Relaxed structures from a DFT study of interstitial C near the interface of nitrided SiO2 on 4H-SiC(11-20)

They can include metastable forms and reference structures, such as a clean host or a free molecule. Learned potentials proposed many of the starting structures, and made any amorphous part.

A periodic cell (C137H8N24O120Si214), relaxed in HSE06:
503
Lattice="10.6618 10.0772 0 -10.6618 10.0772 0 0.2082 1.0451 27.3764" pbc="T T T"
Si -1.034 5.401 0.508
C -7.901 12.12 0.545
Si -8.008 10.192 0.602
Si 2.625 10.222 0.626
C 2.718 12.188 0.59
Si -4.477 7.816 0.7
Si 6.208 7.806 0.74
C -4.364 9.687 0.723
C 6.308 9.682 0.723
Si -2.651 10.467 0.737
Si 8.013 10.482 0.735
Si 0.95 12.947 0.663
Si -0.708 15.455 0.7
Si 1.073 2.877 0.768
Si 4.618 5.271 0.834
Si 0.925 7.792 0.797
Si -4.381 12.921 0.799
Si 6.254 12.922 0.805
Si 4.58 15.347 0.8
Si 0.926 17.902 0.8
N 1.464 4.538 0.916
N -4.469 4.589 0.93
N -6.038 7.019 0.922
N 4.641 7.027 0.941
N -0.676 7.107 0.887
N -9.651 9.588 0.87
N 1.002 9.567 0.88
N -2.798 12.215 0.928
N 7.842 12.227 0.928
N -4.42 14.669 0.931
N 0.875 14.708 0.875
N -0.655 17.201 0.932
C 0.045 2.124 2.146
C -1.741 4.666 2.123
C -3.459 7.161 2.142
C -7.035 9.635 2.141
C 3.627 9.652 2.147
C -1.714 14.732 2.144
Si 0.085 0.227 2.184
Si -1.752 2.78 2.174
Si -3.516 5.274 2.221
C 7.216 7.163 2.179
Si -7.009 7.733 2.224
Si -1.681 7.788 2.18
Si 3.665 7.751 2.236
C -1.698 9.69 2.162
C 8.97 9.698 2.159
Si -5.281 10.329 2.217
Si 0.078 10.298 2.188
Si 5.381 10.334 2.218
C 0.045 12.19 2.152
Si -7.055 12.818 2.225
Si -1.742 12.84 2.194
Si 3.58 12.808 2.221
C 3.577 14.706 2.24
Si 1.817 15.337 2.222
Si -3.477 15.35 2.229
C 1.879 17.218 2.237
Si -1.677 17.869 2.204
C 3.68 4.635 2.315
Si 1.942 5.299 2.317
C 1.895 7.163 2.259
C -5.301 12.209 2.26
C 5.345 12.213 2.266
Si 0.932 2.755 3.74
Si -0.826 5.288 3.708
C -0.822 7.184 3.747
Si -4.36 7.79 3.731
C -9.718 9.681 3.75
C -4.37 9.681 3.739
C 6.297 9.687 3.742
Si -7.937 10.285 3.716
Si -2.587 10.316 3.74
Si 2.724 10.289 3.726
Si 8.077 10.325 3.739
C -7.961 12.187 3.735
C 2.695 12.186 3.744
Si 0.922 12.818 3.737
Si -0.83 15.352 3.742
C 0.949 4.646 3.775
C -4.38 4.652 3.777
Si 4.556 5.268 3.818
C -6.138 7.162 3.778
C 4.538 7.171 3.794
Si 0.967 7.796 3.774
Si 6.313 7.795 3.753
C 0.943 9.685 3.759
C -2.589 12.217 3.765
C 8.073 12.226 3.754
Si -4.376 12.837 3.778
Si 6.276 12.836 3.774
C -4.333 14.729 3.797
C 0.939 14.712 3.765
Si 4.494 15.341 3.776
C -0.823 17.255 3.767
Si 0.964 17.863 3.767
Si 0.066 0.237 5.289
C 0.057 2.13 5.282
Si -1.715 2.762 5.29
C 3.619 4.638 5.318
C -1.711 4.651 5.264
Si -3.488 5.278 5.295
Si 1.838 5.271 5.31
C -3.478 7.172 5.273
C 1.852 7.168 5.303
C 7.19 7.174 5.293
Si -7.035 7.79 5.297
Si -1.705 7.795 5.285
Si 3.631 7.793 5.307
C -7.042 9.68 5.268
C -1.711 9.683 5.282
C 3.621 9.681 5.276
C 8.953 9.687 5.281
Si -5.262 10.31 5.278
Si 0.064 10.313 5.294
Si 5.401 10.312 5.281
C -5.274 12.205 5.296
C 0.055 12.204 5.288
C 5.386 12.206 5.297
Si -7.053 12.825 5.285
Si -1.715 12.833 5.301
Si 3.604 12.821 5.285
C -1.704 14.722 5.292
C 3.607 14.71 5.302
Si 1.833 15.343 5.296
Si -3.47 15.356 5.316
C 1.85 17.242 5.297
Si -1.702 17.875 5.298
Si 0.947 2.754 6.822
C -4.38 4.646 6.829
C 0.949 4.641 6.836
Si -0.824 5.277 6.812
Si 4.508 5.273 6.845
C -6.149 7.169 6.832
C -0.817 7.171 6.819
C 4.515 7.17 6.842
Si -4.374 7.794 6.811
Si 0.958 7.794 6.829
Si 6.29 7.796 6.823
C -9.708 9.682 6.829
C -4.379 9.682 6.814
C 0.953 9.682 6.834
C 6.285 9.684 6.818
Si -7.934 10.313 6.816
Si -2.603 10.315 6.819
Si 2.727 10.313 6.82
Si 8.061 10.318 6.819
C -7.94 12.206 6.824
C -2.609 12.209 6.834
C 2.721 12.205 6.827
C 8.054 12.213 6.827
Si -4.385 12.835 6.829
Si 0.946 12.83 6.824
Si 6.276 12.835 6.826
C -4.377 14.723 6.84
C 0.951 14.718 6.833
Si 4.504 15.35 6.83
Si -0.818 15.354 6.828
C -0.815 17.248 6.83
Si 0.959 17.87 6.827
C -3.483 7.172 8.342
Si -5.27 10.317 8.347
Si 5.392 10.318 8.35
C 0.056 2.129 8.357
Si -1.72 2.756 8.364
C -1.717 4.644 8.351
C 3.613 4.644 8.371
Si -3.49 5.279 8.357
Si 1.837 5.275 8.365
C 1.848 7.17 8.356
C 7.181 7.172 8.352
Si -7.039 7.796 8.364
Si -1.708 7.794 8.35
Si 3.622 7.796 8.37
C -7.046 9.685 8.357
C -1.712 9.683 8.356
C 3.616 9.686 8.361
C 8.95 9.685 8.356
Si 0.063 10.314 8.372
C -5.278 12.211 8.355
C 0.056 12.207 8.36
C 5.385 12.211 8.354
Si -7.053 12.833 8.366
Si -1.72 12.832 8.369
Si 3.61 12.833 8.366
C -1.715 14.721 8.362
C 3.614 14.722 8.363
Si -3.488 15.356 8.368
Si 1.839 15.352 8.362
C 1.849 17.247 8.355
Si -1.707 17.872 8.358
Si 0.063 20.391 8.37
Si 0.936 2.751 9.897
C -4.383 4.649 9.891
C 0.943 4.64 9.894
Si -0.832 5.272 9.891
Si 4.506 5.279 9.899
C -6.143 7.176 9.9
C -0.815 7.168 9.88
C 4.519 7.176 9.905
Si -4.368 7.799 9.876
Si 0.962 7.793 9.886
Si 6.294 7.799 9.883
C -9.709 9.682 9.917
C -4.378 9.686 9.873
C 0.952 9.682 9.92
C 6.284 9.687 9.877
Si -7.934 10.314 9.902
Si -2.602 10.317 9.892
Si 2.727 10.314 9.905
Si 8.06 10.317 9.892
C -7.947 12.209 9.909
C -2.616 12.21 9.906
C 2.715 12.21 9.909
C 8.046 12.211 9.902
Si -4.391 12.838 9.886
Si 0.937 12.829 9.899
Si 6.27 12.838 9.885
C -4.383 14.727 9.899
C 0.945 14.718 9.894
Si -0.831 15.35 9.899
Si 4.506 15.356 9.892
C -0.813 17.245 9.886
Si 0.963 17.869 9.887
C 0.043 2.126 11.428
C -1.735 4.638 11.432
C 3.623 4.655 11.43
Si -3.506 5.284 11.426
Si 1.838 5.266 11.42
C -3.477 7.18 11.402
C 1.858 7.173 11.404
C 7.186 7.181 11.408
Si -7.024 7.797 11.441
Si -1.691 7.798 11.411
Si 3.637 7.797 11.445
C -7.045 9.694 11.445
C -1.717 9.69 11.43
C 3.616 9.694 11.447
C 8.945 9.69 11.431
Si -5.259 10.322 11.401
Si 5.402 10.323 11.405
C -5.278 12.223 11.413
C 0.044 12.204 11.432
C 5.384 12.223 11.413
Si -7.066 12.84 11.449
Si 3.596 12.841 11.448
C -1.734 14.716 11.441
C 3.624 14.732 11.426
Si 1.839 15.343 11.421
Si -3.505 15.362 11.434
C 1.859 17.25 11.405
Si -1.69 17.875 11.417
Si -1.74 2.744 11.45
Si 0.059 10.307 11.468
Si -1.739 12.822 11.455
Si 0.059 20.384 11.466
Si -0.814 5.283 12.939
C -0.766 7.17 12.936
C -4.363 9.692 12.936
C 6.298 9.692 12.942
Si -0.814 15.36 12.948
C -0.764 17.247 12.943
Si 0.89 2.72 12.992
C 0.932 4.623 12.959
Si 4.484 5.289 12.987
C -6.1 7.171 13.004
C 4.56 7.172 13.011
Si -4.336 7.796 12.957
Si 1.001 7.789 12.953
Si 6.326 7.797 12.963
Si -7.955 10.337 12.988
Si -2.587 10.299 12.996
Si 2.708 10.337 12.989
Si 8.074 10.298 12.995
C -7.997 12.221 13.026
C -2.642 12.204 13.028
C 2.667 12.221 13.025
C 8.02 12.203 13.025
Si -4.41 12.849 12.965
Si 0.891 12.796 12.996
Si 6.251 12.846 12.966
C -4.393 14.738 13.009
C 0.933 14.7 12.964
C 6.269 14.737 13.001
Si 4.485 15.366 12.983
Si 1.004 17.865 12.957
C 0.954 9.677 13.066
C 0.953 19.754 13.064
N -3.329 7.138 14.25
N 2.017 7.105 14.213
N -5.444 12.221 14.233
N 5.222 12.216 14.239
N 2.024 17.182 14.218
N -0.089 2.004 14.3
N 3.49 4.626 14.293
N -1.647 9.578 14.327
N 9.012 9.578 14.327
Si -5.319 10.461 14.345
N -0.088 12.08 14.305
N 3.493 14.703 14.292
N -3.328 17.216 14.254
Si -3.415 5.382 14.444
Si 1.884 5.373 14.385
Si -1.72 7.817 14.408
Si 5.345 10.454 14.355
Si 1.886 15.45 14.391
Si -1.719 17.894 14.414
Si -1.667 2.768 14.515
C -1.66 4.671 14.525
Si -7.067 7.824 14.464
Si 3.585 7.824 14.467
C -7.011 9.689 14.461
C 3.648 9.689 14.463
Si -1.667 12.844 14.52
Si -7.021 12.953 14.453
Si 3.643 12.952 14.451
C -1.661 14.747 14.535
Si -3.416 15.462 14.454
Si -0.067 20.41 14.543
Si -0.063 10.331 14.551
H -7.518 10.046 15.366
H 3.142 10.046 15.368
O -4.326 10.133 15.561
O 6.323 10.098 15.58
O 0.921 5.163 15.701
O -1.012 7.117 15.717
O 0.921 15.241 15.707
O -1.014 17.192 15.725
O -4.2 4.938 15.785
H -2.241 12.349 15.788
H 8.419 12.354 15.784
O -4.203 15.037 15.8
Si -0.675 5.511 15.886
O -6.485 7.338 15.9
O 4.14 7.334 15.91
Si -0.677 15.586 15.9
O -7.514 12.608 15.984
O 3.138 12.609 15.978
O 0.437 9.913 16.074
O 0.423 19.992 16.065
O 4.14 4.693 17.101
Si -4.275 10.047 17.14
O 4.15 14.759 17.103
Si 6.354 10.004 17.161
Si -4.944 15.147 17.212
Si 5.732 15.124 17.202
O -1.108 5.083 17.382
Si -6.016 7.601 17.42
Si 4.589 7.601 17.435
Si -7.343 13.414 17.397
Si 3.327 13.404 17.394
O -1.108 15.157 17.399
O -5.499 9.116 17.615
O 5.085 9.126 17.626
O 7.72 9.315 17.604
O -2.87 9.419 17.55
O -4.826 6.557 17.747
Si 0.526 9.981 17.707
O -4.295 11.518 17.749
Si 0.51 20.052 17.696
O 5.8 6.58 17.761
O 6.391 11.482 17.755
O 0.409 1.44 18.124
O 1.88 3.587 18.059
O 0.41 11.527 18.123
O 1.902 13.657 18.081
O -8.743 9.395 18.228
O -4.277 14.099 18.234
O 6.397 14.067 18.217
O 1.929 9.415 18.272
O 3.384 7.322 18.474
O -6.464 12.614 18.507
O 4.208 12.581 18.482
O 3.445 17.425 18.466
O -0.62 19.249 18.546
O -0.597 9.172 18.562
Si 5.813 12.64 18.688
Si -4.856 12.669 18.7
Si 0.923 2.68 18.996
Si -0.818 5.024 18.965
Si -2.15 9.319 18.981
Si 8.497 9.289 19.01
Si 0.943 12.747 19.014
Si -0.786 15.11 18.979
Si -7.932 8.515 19.319
O 0.442 16.113 19.326
O -0.388 3.53 19.395
O 0.398 6.018 19.37
Si 2.692 8.482 19.358
O -0.351 13.619 19.421
O -2.813 8.037 19.698
O -2.101 5.495 19.837
O -2.772 18.107 19.811
O -2.42 10.595 19.949
O 8.234 10.595 19.941
O -2.041 15.582 19.894
O -6.766 9.387 20.01
O 3.891 9.274 20.086
O -4.364 12.429 20.201
O 6.275 12.407 20.198
O -8.897 12.309 20.292
O 1.783 12.253 20.299
O 1.712 7.901 20.514
O 1.789 17.985 20.488
Si -2.318 6.87 20.679
Si 0.667 16.864 20.745
Si 0.572 6.797 20.781
Si -2.224 16.944 20.771
Si 7.165 11.285 20.948
Si -3.48 11.304 20.954
O -0.874 7.399 21.217
O -0.756 17.476 21.23
Si -6.154 9.849 21.425
O 6.107 10.148 21.432
O -4.561 10.178 21.431
Si 4.529 9.769 21.477
O 3.716 11.108 21.832
O -6.926 11.21 21.782
Si 2.326 11.906 21.765
Si -8.332 11.977 21.75
O -3.366 6.632 21.871
O 1.043 15.801 21.913
O 0.912 5.779 21.997
O -3.19 16.707 22.033
O -2.63 12.066 22.108
O 7.991 12.052 22.113
O -6.505 8.671 22.471
O 1.161 11.038 22.491
O -9.477 11.091 22.485
O 2.633 3.218 22.643
O 4.297 8.591 22.555
O -0.984 14.217 22.64
O -1.1 4.154 22.676
O 2.641 13.226 22.651
O 6.863 14.301 22.819
O -3.66 14.315 22.95
Si -2.338 13.374 23.03
Si 8.196 13.384 23.019
Si -4.013 5.808 23.113
Si 0.061 5.167 23.236
Si 0.181 15.244 23.171
Si -3.816 15.892 23.298
O -5.53 6.361 23.372
O 5.308 6.318 23.559
Si -5.891 7.917 23.751
Si 4.931 7.888 23.857
O -4.488 8.634 24.029
O -0.473 16.453 23.991
O 6.381 8.533 24.09
Si 0.987 10.837 24.086
Si -9.69 10.901 24.075
Si 2.294 3.425 24.209
O -0.609 6.294 24.157
Si 2.298 13.457 24.214
O 1.197 14.619 24.248
O 1.129 4.523 24.253
O -0.568 10.713 24.436
O 10.067 10.867 24.385
O -3.206 6.03 24.489
O -8.901 9.603 24.572
O 1.863 9.582 24.564
O -2.062 12.885 24.554
O 8.401 12.908 24.562
O -2.962 16.084 24.669
O -1.986 8.318 24.8
O 1.609 12.133 24.83
O -9.006 12.157 24.837
Si -1.869 6.73 25.039
O 7.525 10.524 25.042
O -3.191 10.609 24.957
O -6.83 8.163 25.052
O 3.98 8.221 25.136
Si -3.394 9.028 25.111
O 3.579 13.801 25.119
O -7.091 13.88 25.108
Si -1.556 16.754 25.128
O -1.774 18.354 25.059
Si 7.427 8.935 25.223
Si -1.811 11.419 25.174
Si 8.814 11.475 25.183
Si -7.913 9.142 25.759
Si 2.825 9.16 25.79
H 0.941 5.649 26.289
O -1.825 6.384 26.604
O -3.83 8.489 26.564
O -7.296 10.421 26.61
O 3.374 10.472 26.635
Si -6.595 14.063 26.635
Si 4.034 14.052 26.646
O -1.119 16.217 26.592
O 6.922 8.397 26.651
O 1.888 8.336 26.82
O -1.547 11.369 26.76
O 9.142 11.454 26.761
O -5.045 13.538 26.842
H 0.416 13.685 26.803
O 1.833 18.41 26.811
O 4.168 5.599 26.895
O 5.585 13.538 26.855
O 4.105 15.678 26.871
H -4.692 11.09 27.212
H 5.971 11.066 27.21
C 0.609 5.459 27.307

A periodic cell (C137H8N24O120Si214, charge -1, net moment 1 μB), relaxed in HSE06:
503
Lattice="10.6618 10.0772 0 -10.6618 10.0772 0 0.2082 1.0451 27.3764" pbc="T T T"
Si -8.039 10.268 0.619
C -7.953 12.226 0.595
C 2.721 12.289 0.645
Si 0.93 2.925 0.661
N -0.481 7.295 0.724
Si -4.445 7.823 0.716
C -4.354 9.706 0.714
Si -2.643 10.505 0.745
Si 7.978 10.492 0.749
Si 0.931 12.993 0.704
Si -0.743 15.493 0.699
N 0.95 4.683 0.814
Si 4.592 5.306 0.825
Si 6.213 7.836 0.778
Si 1.074 8.116 0.792
C 6.267 9.704 0.758
Si 2.618 10.398 0.779
Si 6.264 12.946 0.813
Si -4.406 12.951 0.808
Si 4.601 15.375 0.803
Si 0.924 17.944 0.797
N -4.457 4.612 0.923
N -6.026 7.053 0.919
N -9.668 9.628 0.87
N 7.839 12.227 0.935
N -2.817 12.255 0.94
N -4.451 14.702 0.933
N 0.846 14.754 0.877
N -0.662 17.236 0.924
N 4.648 7.054 0.952
N 1.002 9.834 1.013
C 0.034 2.16 2.147
C -3.414 7.179 2.126
Si -1.601 7.764 2.085
C -7.046 9.676 2.137
Si 0.065 0.274 2.185
Si -1.767 2.842 2.201
C -1.775 4.642 2.241
Si -3.448 5.275 2.21
Si 1.804 5.32 2.206
C 1.894 7.213 2.231
C 7.209 7.194 2.211
Si -7.007 7.769 2.215
Si 3.661 7.786 2.243
C -1.697 9.712 2.165
C 3.622 9.703 2.219
C 8.955 9.722 2.17
Si -5.288 10.355 2.208
C 0.011 12.279 2.208
Si -7.091 12.846 2.225
Si -1.774 12.894 2.214
C -1.744 14.779 2.151
C 3.573 14.758 2.246
Si -3.507 15.387 2.234
Si 1.807 15.381 2.222
C 1.875 17.258 2.235
Si -1.683 17.903 2.21
C 3.575 4.671 2.252
Si 0.032 10.408 2.292
Si 5.371 10.372 2.258
C -5.325 12.241 2.265
C 5.341 12.25 2.283
Si 3.589 12.875 2.26
Si 0.911 2.781 3.724
C 0.932 4.669 3.744
Si -0.871 5.273 3.681
C -0.813 7.192 3.707
Si -4.335 7.806 3.712
C -4.379 9.703 3.734
Si -7.946 10.316 3.717
Si -2.6 10.33 3.736
C -7.974 12.213 3.744
Si -0.846 15.388 3.744
C -4.405 4.687 3.779
Si 4.489 5.295 3.785
C -6.131 7.2 3.77
C 4.525 7.196 3.798
Si 0.956 7.817 3.762
Si 6.3 7.82 3.771
C -9.727 9.71 3.75
C 0.93 9.719 3.807
C 6.287 9.706 3.767
Si 2.71 10.328 3.775
Si 8.064 10.347 3.756
C -2.611 12.242 3.773
C 2.682 12.23 3.767
C 8.052 12.222 3.777
Si -4.4 12.86 3.78
Si 0.909 12.875 3.769
Si 6.277 12.875 3.787
C -4.384 14.754 3.785
C 0.929 14.759 3.774
Si 4.494 15.379 3.783
C -0.827 17.285 3.771
Si 0.959 17.897 3.767
Si 0.058 0.263 5.289
C 0.046 2.155 5.282
Si -1.73 2.787 5.292
C -1.717 4.673 5.299
C 3.598 4.658 5.307
Si -3.492 5.295 5.287
Si 1.817 5.291 5.28
C -3.477 7.193 5.268
C 1.843 7.19 5.297
C 7.181 7.193 5.304
Si -7.032 7.817 5.291
Si -1.702 7.808 5.251
Si 3.618 7.816 5.31
C -7.049 9.705 5.27
C -1.721 9.703 5.284
C 3.614 9.706 5.307
C 8.948 9.702 5.294
Si -5.27 10.329 5.273
Si 0.052 10.337 5.324
Si 5.393 10.339 5.298
C -5.288 12.225 5.301
C 0.04 12.233 5.309
C 5.373 12.232 5.31
Si -7.069 12.845 5.284
Si -1.732 12.855 5.305
Si 3.597 12.855 5.301
C -1.728 14.746 5.288
C 3.593 14.744 5.309
Si -3.501 15.378 5.308
Si 1.825 15.379 5.302
C 1.849 17.273 5.298
Si -1.709 17.897 5.303
Si 0.935 2.775 6.816
C -4.388 4.668 6.833
C 0.941 4.662 6.826
Si -0.835 5.293 6.815
Si 4.493 5.291 6.834
C -6.151 7.191 6.83
C -0.823 7.19 6.807
C 4.507 7.187 6.843
Si -4.373 7.812 6.802
Si 0.95 7.811 6.824
Si 6.282 7.815 6.828
C -9.715 9.704 6.832
C -4.387 9.701 6.814
C 6.279 9.702 6.831
Si -7.941 10.333 6.815
Si -2.612 10.33 6.818
Si 2.719 10.335 6.84
Si 8.055 10.339 6.825
C -7.95 12.225 6.829
C -2.621 12.227 6.84
C 2.71 12.228 6.841
C 8.046 12.23 6.839
Si -4.397 12.851 6.829
Si 0.936 12.854 6.836
Si 6.27 12.857 6.831
C -4.392 14.74 6.839
C 0.938 14.742 6.836
Si -0.833 15.373 6.826
Si 4.499 15.372 6.83
C -0.819 17.266 6.833
Si 0.955 17.894 6.826
C 0.945 9.702 6.856
C -3.486 7.188 8.34
Si -1.712 7.809 8.34
Si -5.276 10.332 8.344
C 0.05 2.147 8.36
Si -1.726 2.774 8.367
C -1.721 4.662 8.365
C 3.605 4.659 8.368
Si -3.494 5.295 8.356
Si 1.829 5.29 8.355
C 1.842 7.185 8.356
C 7.176 7.186 8.357
Si -7.042 7.813 8.36
Si 3.615 7.811 8.37
C -7.052 9.702 8.358
C -1.719 9.699 8.359
C 3.611 9.701 8.375
C 8.946 9.699 8.364
Si 0.055 10.33 8.383
Si 5.388 10.335 8.357
C -5.286 12.225 8.359
C 0.046 12.223 8.371
C 5.378 12.228 8.362
Si -7.061 12.848 8.365
Si -1.729 12.847 8.371
Si 3.604 12.852 8.371
C -1.725 14.736 8.364
C 3.606 14.74 8.366
Si -3.498 15.371 8.365
Si 1.832 15.371 8.362
C 1.845 17.265 8.355
Si -1.712 17.888 8.359
Si 0.058 20.409 8.37
Si 0.931 2.764 9.896
C -4.387 4.663 9.894
C 0.939 4.653 9.893
Si -0.837 5.285 9.892
Si 4.499 5.29 9.894
C -6.146 7.189 9.899
C -0.819 7.181 9.878
C 4.515 7.187 9.905
Si -4.371 7.811 9.872
Si 0.958 7.804 9.885
Si 6.29 7.811 9.885
C -9.713 9.695 9.92
C -4.383 9.698 9.874
C 0.948 9.694 9.928
C 6.281 9.698 9.884
Si -7.939 10.326 9.901
Si -2.608 10.328 9.892
Si 2.723 10.327 9.912
Si 8.057 10.329 9.897
C -7.952 12.222 9.911
C -2.623 12.222 9.91
C 2.709 12.222 9.915
C 8.042 12.223 9.909
Si -4.398 12.85 9.887
Si 0.931 12.842 9.904
Si 6.267 12.851 9.887
C -4.389 14.738 9.9
C 0.939 14.731 9.896
Si -0.837 15.362 9.897
Si 4.502 15.37 9.89
C -0.817 17.257 9.888
Si 0.96 17.883 9.885
C 0.041 2.135 11.432
C -1.737 4.648 11.436
C 3.62 4.663 11.43
Si -3.508 5.293 11.424
Si 1.835 5.274 11.418
C -3.479 7.19 11.401
C 1.855 7.181 11.405
C 7.184 7.189 11.411
Si -7.026 7.807 11.438
Si -1.694 7.807 11.408
Si 3.634 7.805 11.442
C -7.049 9.704 11.445
C -1.721 9.699 11.432
C 8.943 9.698 11.437
Si -5.263 10.331 11.4
Si 5.401 10.331 11.409
C -5.282 12.232 11.416
C 0.039 12.213 11.436
C 5.381 12.232 11.416
Si -7.071 12.849 11.448
Si 3.593 12.85 11.448
C -1.737 14.725 11.442
C 3.621 14.742 11.425
Si -3.509 15.37 11.432
Si 1.836 15.353 11.419
C 1.856 17.259 11.405
Si -1.692 17.884 11.418
Si -1.742 2.754 11.453
C 3.615 9.702 11.454
Si 0.056 10.316 11.47
Si -1.743 12.83 11.456
Si 0.057 20.393 11.467
Si -0.816 5.289 12.938
C -0.768 7.175 12.938
C -4.367 9.697 12.936
C 6.298 9.696 12.945
Si -0.812 15.366 12.946
C -0.765 17.252 12.945
Si 0.889 2.724 12.995
C 0.93 4.628 12.961
Si 4.481 5.293 12.986
C -6.102 7.177 13.002
C 4.559 7.175 13.004
Si -4.338 7.802 12.955
Si 0.999 7.793 12.955
Si 6.325 7.8 12.964
Si -7.956 10.342 12.987
Si -2.591 10.303 12.994
Si 2.708 10.34 12.995
Si 8.075 10.302 13
C -7.998 12.226 13.027
C -2.644 12.209 13.031
C 2.665 12.225 13.023
C 8.019 12.207 13.029
Si 0.89 12.801 12.997
Si -4.412 12.852 12.966
Si 6.251 12.851 12.965
C -4.394 14.743 13.01
C 0.934 14.706 12.962
C 6.267 14.742 12.999
Si 4.484 15.372 12.979
Si 1.002 17.871 12.955
C 0.952 9.681 13.067
C 0.953 19.759 13.067
N 2.017 7.107 14.218
N -5.442 12.222 14.237
N 5.223 12.219 14.24
N 2.022 17.186 14.216
N -0.089 2.005 14.307
N 3.488 4.627 14.297
N -3.334 7.138 14.251
N -1.653 9.579 14.327
N 9.015 9.579 14.336
Si -5.321 10.461 14.346
N -0.088 12.081 14.307
N 3.495 14.706 14.29
N -3.329 17.215 14.26
Si -3.418 5.382 14.44
Si 1.88 5.375 14.39
Si -1.724 7.817 14.411
Si 5.348 10.457 14.357
Si 3.643 12.954 14.441
Si 1.889 15.453 14.385
Si -1.718 17.894 14.419
Si -1.668 2.77 14.515
C -1.663 4.671 14.518
Si -7.069 7.826 14.461
Si 3.59 7.821 14.459
C -7.014 9.691 14.461
C 3.651 9.687 14.47
Si -0.067 10.33 14.542
Si -1.666 12.846 14.519
Si -7.021 12.954 14.452
C -1.653 14.749 14.535
Si -3.41 15.459 14.451
Si -0.061 20.409 14.55
H -7.52 10.047 15.366
H 3.145 10.041 15.377
O -4.337 10.111 15.564
O 6.341 10.107 15.573
O 0.913 5.163 15.706
O -1.022 7.109 15.722
O 0.932 15.243 15.705
O -1.013 17.189 15.73
O -4.197 4.924 15.781
H -2.241 12.355 15.79
H 8.419 12.36 15.787
O -4.174 15 15.8
Si -0.688 5.501 15.884
O -6.494 7.327 15.896
O 4.176 7.297 15.88
Si -0.665 15.584 15.901
O -7.51 12.597 15.982
O 3.134 12.598 15.96
O 0.432 9.894 16.057
O 0.446 19.981 16.07
O 4.18 4.658 17.11
Si -4.277 9.994 17.14
O 4.152 14.742 17.1
Si 6.37 9.977 17.152
Si -4.904 15.107 17.216
Si 5.734 15.105 17.197
O -1.148 5.038 17.364
Si -6.024 7.576 17.417
Si 4.627 7.559 17.403
Si -7.307 13.381 17.401
Si 3.326 13.385 17.377
O -1.067 15.15 17.407
O -2.905 9.291 17.541
O -5.529 9.099 17.618
O 5.1 9.09 17.589
O 7.72 9.261 17.603
O -4.823 6.54 17.735
O 5.843 6.547 17.746
Si 0.524 9.923 17.688
Si 0.537 20.022 17.704
O 6.409 11.448 17.765
O -4.234 11.464 17.756
O 0.47 1.41 18.137
O 1.931 3.563 18.087
O 0.436 11.459 18.139
O 1.895 13.623 18.053
O 1.929 9.331 18.217
O 6.395 14.042 18.211
O -4.238 14.054 18.236
O -8.744 9.324 18.267
O 3.423 7.266 18.437
O -0.605 9.104 18.522
O -6.418 12.557 18.485
O 4.211 12.551 18.452
O 3.449 17.367 18.467
O -0.613 19.233 18.536
Si -4.813 12.617 18.696
Si 5.811 12.612 18.677
Si -0.809 4.987 18.939
Si 0.969 2.652 19.015
Si -2.157 9.218 18.961
Si 8.508 9.257 19.003
Si 0.968 12.697 19.003
Si -0.747 15.053 18.985
O 0.404 6.017 19.253
Si -7.926 8.436 19.348
Si 2.724 8.433 19.303
O -0.348 3.506 19.382
O -0.345 13.546 19.402
O 0.505 16.007 19.384
O -2.797 7.952 19.727
O -2.711 18.075 19.836
O -2.058 5.435 19.877
O -2.429 10.508 19.902
O 8.223 10.572 19.91
O -2.004 15.544 19.884
O -6.762 9.299 20.05
O 3.911 9.272 19.996
O -4.333 12.367 20.2
O 6.25 12.374 20.194
O 1.861 12.242 20.265
O -8.863 12.273 20.316
O 1.776 7.831 20.471
O 1.836 17.877 20.535
Si 0.624 6.732 20.692
Si -2.258 6.814 20.724
Si 0.722 16.751 20.81
Si -2.163 16.896 20.777
Si -3.468 11.209 20.929
Si 7.152 11.246 20.926
O -0.791 7.369 21.166
O -0.695 17.395 21.261
Si 4.539 9.674 21.424
O -4.559 10.109 21.419
O 6.108 10.097 21.406
Si -6.146 9.763 21.462
Si 2.341 11.837 21.74
O 0.959 5.611 21.816
O -6.947 11.105 21.83
Si -8.332 11.915 21.784
O 3.678 10.954 21.863
O -3.241 6.588 21.976
O 1.08 15.695 21.993
O -3.118 16.65 22.043
O -2.579 11.908 22.086
O 7.98 11.999 22.086
O 4.361 8.402 22.386
O 1.091 11.024 22.382
O -6.414 8.579 22.523
O -9.517 11.061 22.495
O -1.027 4.001 22.646
O -0.974 14.093 22.56
O 2.715 13.127 22.652
O -8.011 13.224 22.681
O -3.634 14.173 22.761
O 6.952 14.276 22.906
Si -2.318 13.25 22.959
Si 8.246 13.295 23.023
Si 0.109 5.09 23.099
Si -3.879 5.779 23.245
Si 0.183 15.062 23.198
Si -3.789 15.719 23.198
O 5.327 6.096 23.349
O -5.405 6.316 23.511
Si 4.748 7.574 23.712
O -0.609 6.329 23.8
Si -5.78 7.885 23.831
Si 0.964 10.646 23.954
O -4.344 8.557 24.057
Si -9.704 10.855 24.09
O -0.471 16.247 24.056
Si 2.259 3.405 24.23
O 1.143 4.557 24.208
O 1.531 9.161 24.166
Si 2.331 13.237 24.224
O 1.101 14.276 24.258
O 5.967 8.358 24.405
O 10.069 10.675 24.433
O -0.558 10.757 24.422
O -8.796 9.619 24.549
O 8.438 12.757 24.539
O -2.116 12.851 24.517
O -3.044 5.978 24.622
O 3.445 7.469 24.648
O -3 15.831 24.62
O 1.836 11.78 24.737
O -9.11 12.163 24.839
O -1.993 18.156 24.844
O -1.841 8.26 24.915
O 7.473 10.366 24.891
Si -1.623 6.664 24.993
O -3.13 10.533 25.011
O -6.717 8.226 25.118
O -7.137 13.851 25.145
Si -1.643 16.599 25.093
Si 7.273 8.802 25.21
Si -3.274 8.946 25.172
Si 8.767 11.299 25.151
Si -1.798 11.42 25.188
O 3.524 13.744 25.172
Si 2.212 8.267 25.348
Si -7.846 9.194 25.784
O 1.132 7.282 26.039
O -1.115 6.182 26.452
O -3.747 8.423 26.613
O -7.294 10.508 26.624
O -1.2 16.233 26.608
O 7.049 8.405 26.748
O 9.015 11.317 26.737
Si -6.641 14.096 26.664
Si 4.027 14.086 26.669
H 0.414 3.659 26.792
C 2.516 9.348 26.768
O 3.239 10.508 26.812
O -1.524 11.442 26.769
H 0.423 13.687 26.84
O 1.863 18.469 26.813
O 4.119 5.645 26.888
O -5.084 13.58 26.855
O 5.57 13.554 26.872
O 4.113 15.713 26.863
H -4.683 11.1 27.2
H 5.931 11.082 27.242
Si 0.135 6.818 27.288
